R-3m LiCoO2(10-14) with a P6_3/mmc PtSn(10-10) overlayer was studied in r2SCAN+rVV10 with HSE06 band edges (remark: this method failed a lab check: a barrier's change between two metals on one substrate), where its electron Schottky barrier equals 2.08 eV and its hole Schottky barrier equals 2.18 eV.
Ho on GaP(110) was studied in r2SCAN with HSE06 band edges (remark: this method failed a lab check: a barrier's change between two contacts on one III–V crystal; this method failed a lab check: a barrier's change between two nitrides or other such compounds on Si or Ge; 4f levels left out), where its electron Schottky barrier equals 1.07 eV and its hole Schottky barrier equals 1.16 eV.
Within r2SCAN+rVV10 with HSE06 band edges, 1L SnSe2/Al(100) (remark: the sheet didn't stay whole; this method failed a lab check: a barrier's change between two contacts, against spectra) is found to have an electron Schottky barrier of 0.0699 eV and a hole Schottky barrier of 1.37 eV.
Cc Cu2GeSe3(010) with a Fm-3m Cu(111) overlayer was studied in r2SCAN+rVV10 with HSE06 band edges (remark: this method failed a lab check: a barrier's change between two metals on one substrate), where its electron Schottky barrier equals -0.0592 eV and its hole Schottky barrier equals 0.542 eV.
Within r2SCAN+rVV10 with HSE06 band edges, Fm-3m RbCl(100) with a Pm-3m AuZn(110) overlayer (remark: this method failed a lab check: a barrier's change between two metals on one substrate) is found to have an electron Schottky barrier of 2.36 eV and a hole Schottky barrier of 3.93 eV.
the Co/GaSb(110) interface was studied in r2SCAN with HSE06 band edges (remark: this method failed a lab check: a barrier's change between two contacts on one III–V crystal; this method failed a lab check: a barrier's change between two nitrides or other such compounds on Si or Ge), where its electron Schottky barrier equals 0.355 eV and its hole Schottky barrier equals 0.182 eV.
Within r2SCAN+rVV10 with HSE06 band edges, Im-3m Ta(110) on Fm-3m BaS(100), fit 2 (remark: this method failed a lab check: a barrier's change between two metals on one substrate) is found to have an electron Schottky barrier of 0.0475 eV and a hole Schottky barrier of 3.02 eV.
I-42d MgGeAs2(110) with a Fm-3m Pd(100) overlayer was studied in r2SCAN+rVV10 with HSE06 band edges (remark: this method failed a lab check: a barrier's change between two metals on one substrate), where its electron Schottky barrier equals 0.686 eV and its hole Schottky barrier equals 0.827 eV.
monolayer GaSe on Mo(110) was studied in r2SCAN+rVV10 with HSE06 band edges (remark: this method failed a lab check: a barrier's change between two contacts, against spectra), where its electron Schottky barrier equals 0.974 eV and its hole Schottky barrier equals 2.01 eV.
Pn-3m Ag2O(110) with a P6_3/mmc Hf(0001) overlayer was studied in r2SCAN+rVV10 with HSE06 band edges (remark: this method failed a lab check: a barrier's change between two metals on one substrate), where its electron Schottky barrier equals 0.0917 eV and its hole Schottky barrier equals 0.939 eV.
Pm-3m SrTiO3(100) with a P6/mmm ThNi2(10-10) overlayer was studied in r2SCAN+rVV10 with HSE06 band edges (remark: this method failed a lab check: a barrier's change between two metals on one substrate), where its electron Schottky barrier equals 0.184 eV and its hole Schottky barrier equals 3.15 eV.
Pnna GeAsSe(001) with an I4/mmm ZrH2(112) overlayer, fit 2 was studied in r2SCAN+rVV10 with HSE06 band edges (remark: this method failed a lab check: a barrier's change between two metals on one substrate), where its electron Schottky barrier equals 1.22 eV and its hole Schottky barrier equals 1.05 eV.